Computed values

ZrTi3O8 (C222, No. 21)
functional: PW91
electron effective mass: 0.65 m_e

Hf2PtNiSn2 (R3m, No. 160)
functional: mBJ
electron effective mass: 0.78 m_e

Rb3NbO8 (I-42m)
functional: r2SCAN meta-GGA
electron effective mass: 2.31 m_e

In3GaS6 (R3, No. 146)
functional: GGA-PBEsol
electron effective mass: 0.07 m_e

MgPbSSe (P3m1)
functional: WC
electron effective mass: 0.42 m_e

LiMg6GaO8 (P4/mmm, No. 123), uniaxial [110] strain of -2%
functional: vdW-DF-cx
electron effective mass: 0.44 m_e

cubic pyrochlore Y2Ge2O7, uniaxial [111] strain of +1.2%
functional: LAK
electron effective mass: 0.35 m_e

Sn2GeSiO8 (C2, No. 5)
functional: RPBE
electron effective mass: 0.58 m_e

GaAl2As3 (Imm2, No. 44)
functional: GLLB-SC
remark: doubtful
electron effective mass: 0.34 m_e

MgCdSn2O6 (R3, No. 146), uniaxial [0001] strain of +1.5%
functional: GGA-PBE
electron effective mass: 0.22 m_e

BaTiO2S (Pm), -2.4% uniaxial strain along [010], other dimensions held
functional: DFT-LDA
electron effective mass: 0.67 m_e

Li2LuCl5 (I4/m, No. 87)
functional: DFT-LDA
remark: doubtful
electron effective mass: 1.10 m_e

Pb2SnHf3O9 (P4/mmm)
functional: GGA-PBE
remark: doubtful
electron effective mass: 0.27 m_e

LiInS2 (R3m, No. 160)
functional: optB88-vdW
electron effective mass: 0.18 m_e

Mg4S3Te (P3m1, No. 156)
functional: PW91
electron effective mass: 0.23 m_e

HfSnGe2O8 (I-4, No. 82), uniaxial [001] strain of +1.6%
functional: PW91
electron effective mass: 0.29 m_e

SnS2, free-standing 2D crystal
functional: WC+SOC
electron effective mass: 0.37 m_e

InGaAl3N5 (R3m, No. 160)
functional: PW91
electron effective mass: 0.23 m_e

Sb2Se3 (Pnma)
functional: DFT-LDA
remark: doubtful
electron effective mass: 0.49 m_e
experimental value: electron mass = 2.2 m_e

MgCdZn3O5 (R3m)
functional: DFT-LDA
electron effective mass: 0.12 m_e

PtBrCl (Cc, No. 9)
functional: rev-vdW-DF2
electron effective mass: 0.60 m_e

TaNb3N4 (C2, No. 5), [100], [001] shear strain component = +0.75%
functional: rVV10
remark: doubtful: the k-points may have missed a band edge, or a crossing of bands
electron effective mass: 0.51 m_e

HfSn3O8 (I-42m, No. 121)
functional: optB88-vdW
electron effective mass: 0.23 m_e

BaPbHfZrO6 (Pmmm, No. 47), uniaxial [010] strain of +1%
functional: r2SCAN meta-GGA
remark: doubtful
electron effective mass: 0.70 m_e

Zn4Se3Te (Cm, No. 8)
functional: GGA-PBEsol
electron effective mass: 0.09 m_e

LiAgCl2 (P4/mmm)
functional: vdW-DF
electron effective mass: 0.32 m_e

AlIn4GaTe3Se3, sheet
functional: GGA-PBE
electron effective mass: 0.15 m_e

BaPbZr2O6 (Pmm2, No. 25)
functional: r2SCAN meta-GGA
electron effective mass: 0.72 m_e

Pb5HgS3Te3 (P3m1)
functional: r2SCAN meta-GGA
electron effective mass: 0.14 m_e

14H-SiC, -3.6% biaxial strain parallel to (0001), zero out-of-plane strain
functional: GGA-PBEsol
electron effective mass: 0.51 m_e
experimental value: unstrained SiC (phase not stated): electron mass = 0.6 m_e (mean value)

ZnTe (P63mc, No. 186), uniaxial [11-20] strain of -0.75%
functional: GGA-PBEsol
electron effective mass: 0.09 m_e
experimental value: unstrained ZnTe (F-43m): electron mass = 0.12 m_e (weighted average over directions)

GaAl2P3 (I-4m2, No. 119), +2% isotropic strain within the (100) plane
functional: GGA-PBEsol
remark: doubtful
electron effective mass: 0.34 m_e